Within HSE06 on r2SCAN geometries, a Ga atom (bonded to 4 O at 1.82 to 1.93 Å) in a-In-Ga-O (cation ratio In:Ga = 1:5) (undefected host, quenched structure no. 8) (remark: such values missed their lab check; a learned potential made the glass) is found to have a ⁷¹Ga quadrupolar coupling constant C_Q of 35.0 MHz.

Within r2SCAN meta-GGA, a Ga atom (bonded to 4 O at 1.82 to 1.88 Å) in a-Ga-Zn-O (cation ratio Ga:Zn = 2:1) (undefected host, quenched structure no. 4) (remark: such values missed their lab check; a learned potential made the glass; the sign means little, as η is near 1) is found to have a ⁷¹Ga quadrupolar coupling constant C_Q of 13.3 MHz and an electric field gradient asymmetry parameter of 0.98.

A Ga atom (neighbours O at 1.81, 1.86 and 1.93 Å; H at 1.58 Å; nearest metal Ga at 3.18 Å; 1.58 Å from the defect) at an O vacancy holding one H (charge -1; as H on metal; the missing O was bonded to 2 In and 1 Ga; nearest metals Ga at 1.6 Å, In at 2.4 Å, In at 2.5 Å, Ga at 3.2 Å and Ga at 3.4 Å) in a-In-Ga-O (cation ratio In:Ga = 1:2) was studied in r2SCAN meta-GGA (remark: such values missed their lab check; a learned potential made the glass; metals trap two of the electrons, and in HSE06 such forms are almost never as stable as charge +1; includes a lasting rearrangement of the glass; the sign means little, as η is near 1), where its ⁷¹Ga quadrupolar coupling constant C_Q equals -22.2 MHz and its electric field gradient asymmetry parameter equals 0.93.

Within r2SCAN meta-GGA, a Ga atom (bonded to 4 O; 3.05 Å from the defect) at two interstitial H from a split H2 (charge 0; as one H on metal and a hydroxyl; the metals nearest to either H are Ga at 1.6 Å, Ga at 2.4 Å, Ga at 2.5 Å, Zn at 2.8 Å and Ga at 3.0 Å) in a-Ga-Zn-O (cation ratio Ga:Zn = 5:1) (remark: such values missed their lab check; a learned potential made the glass) is found to have a ⁷¹Ga quadrupolar coupling constant C_Q of 13.7 MHz and an electric field gradient asymmetry parameter of 0.89.